First-principles data

Mg5Pt2Sn [R-3m] was studied in r²SCAN, where its net magnetization equals 0.00 μB/atom. rhombohedral NiPdO₂ [R3̄m] was studied in GGA-PBEsol, where its net magnetization equals 0.00 μB/atom. Within r2SCAN+U, rhombohedral TiV(BO₃)₂ [R3̄] is found to have a net magnetization of 0.30 μB/atom. tetragonal MgRh₂Tl [I4/mmm] was studied in r²SCAN, where its net magnetization equals 0.00 μB/atom. rhombohedral BaSr₂SnSe₄ [R3̄m] was studied in r2SCAN+rVV10, where its net magnetization equals 0.00 μB/atom. Within r2SCAN+rVV10, Cs2RbAlBr6 [Fm-3m] is found to have a net magnetization of 0.00 μB/atom. cubic MnNiRuSb [F4̄3m] was studied in r²SCAN, where its net magnetization equals 1.30 μB/atom. monoclinic Li₂LaBiI₆ [P2₁/m] was studied in r²SCAN, where its net magnetization equals 0.00 μB/atom. Within r²SCAN, triclinic FeGa₃S₆ [P1] is found to have a net magnetization of 0.00 μB/atom. Within GGA-PBE, orthorhombic Na₂O₂ [Immm] is found to have a net magnetization of 0.00 μB/atom. Within r2SCAN+U, orthorhombic PbMnO(BO₃) [Pnma] is found to have a net magnetization of 0.57 μB/atom. orthorhombic CsEuNb₂O₇ [Pmm2] was studied in r²SCAN, where its net magnetization equals 0.55 μB/atom. orthorhombic Cs₂Ag₂CrS₄ [Ibam] was studied in r2SCAN+rVV10, where its net magnetization equals 0.00 μB/atom. orthorhombic AgNbI₆ [C222₁] was studied in r2SCAN+rVV10, where its net magnetization equals 0.00 μB/atom. orthorhombic LuAuBi [Pnma] was studied in r²SCAN, where its net magnetization equals 0.00 μB/atom. trigonal Ti₂Ta₃C₄F [P3̄m1] was studied in r2SCAN+rVV10, where its net magnetization equals 0.00 μB/atom. monoclinic TlCr₅Te₈ [C2/m] was studied in GGA-PBE, where its net magnetization equals 0.22 μB/atom. triclinic Mn₃Cr₂O₈ [P1̄] was studied in r²SCAN, where its net magnetization equals 0.03 μB/atom. cubic TlMn₂F₆ [Fm3̄m] was studied in r²SCAN, where its net magnetization equals 1.00 μB/atom. monoclinic HfTiMn₄Rh₆ [C2/m] was studied in GGA-PBE, where its net magnetization equals 1.50 μB/atom. Within GGA-PBEsol, hexagonal Zr₆RePd₂ [P6̄2m] is found to have a net magnetization of 0.00 μB/atom. Within r²SCAN, hexagonal Tc₂OsBe₃ [P6₃/mmc] is found to have a net magnetization of 0.00 μB/atom. Hg3Se2Cl2 [I213] was studied in HSE06+D3, where its net magnetization equals 0.00 μB/atom. orthorhombic CoMn(TeO₃)₂ [Pmc2₁] was studied in r2SCAN+U, where its net magnetization equals 0.30 μB/atom. tetragonal Mn₂Pt₂SbTe [P4̄m2] was studied in r²SCAN, where its net magnetization equals 1.51 μB/atom. Cu2TeS3 [P31m] was studied in r2SCAN+rVV10, where its net magnetization equals 0.00 μB/atom. Within HSE06+D3, orthorhombic FrBHBr₃ [Pnma] is found to have a net magnetization of 0.00 μB/atom. Within r²SCAN, Heusler compound Ru₂CrSi is found to have a net magnetization of 0.00 μB/atom. Within r²SCAN, cubic K₂HgTe [Fm3̄m] is found to have a net magnetization of 0.00 μB/atom. cubic LiScPtSn [F4̄3m] was studied in GGA-PBE, where its net magnetization equals 0.00 μB/atom. Within r2SCANh, tetragonal Li₅SbS [P4/mmm] is found to have a net magnetization of 0.00 μB/atom. Within r²SCAN, RbMnSb2 [P4/nmm] is found to have a net magnetization of 0.00 μB/atom.